gas-phase insertion MoH2Cp2 + SiF2 → MoH(SiHF2)Cp2 / ωB97X-D3(BJ) / transition-state entropy at 298 K and 1 bar (relative to the separated reactants, singlet path) -165.1 J/(mol K) / zero-point contribution to the transition-state enthalpy (relative to the separated reactants, singlet path) 1.1 kJ/mol
vapor-phase conversion of SiBr4 and AlH(CH3)2 into SiHBr3 and Al(CH3)2Br by exchange of ligands / ωB97X-D3(BJ) / TS entropy at 298 K and 1 bar relative to separated reactants (singlet pathway, step 2 of 2) -169.4 J/(mol K) / zero-point energy contribution to the transition-state enthalpy relative to the separated reactants (singlet pathway, step 2 of 2) 10.6 kJ mol⁻¹
gas-phase silylation Rh(C2H4)2(acac) + SiH4 → Rh(C2H4)2(SiH3) + Hacac, Hacac: acetylacetone (enol), acac: acetylacetonate / ωB97X-D3(BJ) / TS entropy at 298 K and 1 bar relative to separated reactants (singlet pathway, step 1 of 2) -149.0 J/(mol K) / zero-point energy contribution to the transition-state enthalpy relative to the separated reactants (singlet pathway, step 1 of 2) 8.8 kJ mol⁻¹
the gas-phase oxidative addition MoCl4 + H2 → MoH2Cl4 / ωB97X-D3(BJ) / transition-state entropy at 298 K and 1 bar (relative to the separated reactants, singlet path) -126.2 J/(mol K) / zero-point contribution to the transition-state enthalpy (relative to the separated reactants, singlet path) 18.1 kJ/mol
the gas-phase oxygen transfer Ru(PhEt) + N2O → RuO(PhEt) + N2, PhEt: ethylbenzene / ωB97X-D3(BJ) (ωB97X-V for some structures) / transition-state entropy at 298 K and 1 bar (relative to the separated reactants, triplet path, step 2 of 2) -149.8 J/(mol K) / zero-point contribution to the transition-state enthalpy (relative to the separated reactants, triplet path, step 2 of 2) -3.2 kJ/mol
RhCl2 + CH3Cl abstraction channel of the gas-phase RhCl3 + CH3 reaction / ωB97X-D3(BJ) (remark: a ground state's spin is unsure) / transition-state entropy at 298 K and 1 bar (relative to the separated reactants, doublet path, step 1 of 2) -148.4 J/(mol K) / zero-point contribution to the transition-state enthalpy (relative to the separated reactants, doublet path, step 1 of 2) 18.3 kJ/mol
vapor-phase conversion of TiCl4 and SiH2Cl2 into TiHCl3 and SiHCl3 by exchange of ligands / ωB97X-D3(BJ) / transition-state entropy at 298 K and 1 bar (relative to the separated reactants, singlet path) -160.4 J/(mol K) / zero-point contribution to the transition-state enthalpy (relative to the separated reactants, singlet path) 4.5 kJ/mol
the gas-phase silylation Ir(acac)(cod) + Si2H6 → Ir(SiH3)(cod) + SiH3OC(CH3)(CHC(CH3)(O)), acac: acetylacetonate, cod: 1,5-cyclooctadiene / ωB97X-D3(BJ) / TS entropy at 298 K and 1 bar relative to separated reactants (singlet pathway, step 2 of 2) -186.8 J/(mol K) / zero-point energy contribution to the transition-state enthalpy relative to the separated reactants (singlet pathway, step 2 of 2) 8.4 kJ mol⁻¹
vapor-phase conversion of HfF4 and Al(C2H5)3 into Hf(C2H5)F3 and Al(C2H5)2F by exchange of ligands / ωB97X-D3(BJ) / TS entropy at 298 K and 1 bar relative to separated reactants (singlet pathway, step 2 of 2) -169.7 J/(mol K) / zero-point energy contribution to the transition-state enthalpy relative to the separated reactants (singlet pathway, step 2 of 2) 4.7 kJ mol⁻¹
the gas-phase ligand exchange Ir(MeCp)(cod) + AlH3 → IrH(cod) + AlH2(MeCp), cod: 1,5-cyclooctadiene / ωB97X-D3(BJ) / TS entropy at 298 K and 1 bar relative to separated reactants (singlet pathway, step 1 of 2) -164.0 J/(mol K) / zero-point energy contribution to the transition-state enthalpy relative to the separated reactants (singlet pathway, step 1 of 2) 6.4 kJ mol⁻¹